Calculated properties

- monoclinic ZrO2 [P21/c], Al on Zr's site next to Hf on Zr's site: DFT (r2SCAN) E_rel (lowest found at r = 4.56 Å, q = -1, zero at the nearest pair) 0.01 eV
- wurtzite GaN [P63mc], As on N's site next to F on N's site: DFT (r2SCAN) E_rel (lowest found at r = 4.5 Å, q = +2, zero at the nearest pair) 0.17 eV
- corundum (Al2O3), Y-Zn pair (Y_Al–Zn_Al): DFT (r2SCAN) E_rel (lowest found at r = 3.85 Å, q = -1, zero at the nearest pair) 0.00 eV
- zinc-blende AsGa [#216], Mg-Si pair (Mg_Ga–Si_Ga): DFT (r2SCAN) E_rel (lowest found at r = 5.67 Å, q = 0, zero at the nearest pair) 0.11 eV
- zinc-blende SiGe [F-43m], B on Si's site next to C on Si's site, an ordered alloy: DFT (r2SCAN) (remark: B_Si–C_Si(-1) can rearrange into a lower defect) E_rel (lowest found at r = 5.55 Å, q = -1, zero at the nearest pair) -0.09 eV
- wurtzite AlN, Hf-vacancy pair (Hf_Al–v_Al): DFT (r2SCAN) E_rel (lowest found at r = 4.37 Å, q = -2, zero at the nearest pair) 0.87 eV
- c-In2O3, F-Zn pair (F_O–Zn_In): DFT (r2SCAN) E_rel (lowest found at r = 3.83 Å, q = 0, zero at the nearest pair) 0.39 eV, E_rel (lowest found at r = 4.03 Å, q = 0, zero at the nearest pair) 0.44 eV, E_rel (lowest found at r = 4.28 Å, q = 0, zero at the nearest pair) 0.44 eV, E_rel (lowest found at r = 4.3 Å, q = 0, zero at the nearest pair) 0.43 eV, E_rel (lowest found at r = 4.31 Å, q = 0, zero at the nearest pair) 0.41 eV, E_rel (lowest found at r = 4.34 Å, q = 0, zero at the nearest pair) 0.39 eV
- β-N4Si3, C-C pair (C_N–C_Si): DFT (r2SCAN) E_rel (lowest found at r = 3.11 Å, q = -1, zero at the nearest pair) 1.26 eV, E_rel (lowest found at r = 3.3 Å, q = -1, zero at the nearest pair) 1.16 eV, E_rel (lowest found at r = 3.38 Å, q = -1, zero at the nearest pair) 1.13 eV, E_rel (lowest found at r = 3.58 Å, q = -1, zero at the nearest pair) 1.09 eV